DFT results

Compound  System  Method  Remark  seg. energy w.r.t. mid-slab (favorable if negative) [eV per Gd]
slab model of the orthorhombic Pca21 HfO2 (111) surface (free-standing, 6 cation layers)  polar axis c, with 1 × (OH⁻ added on the positive face and H⁺ added on the negative face), doped with 2 Gd for Hf and 1 O vacancy per 45 Å² cell, dopants in the outermost cation layer at the polarization's positive face  r²SCAN+rVV10  this method missed its lab check; includes a lasting rearrangement of the host; the doped film is only metastable with the dopants in the middle  -1.312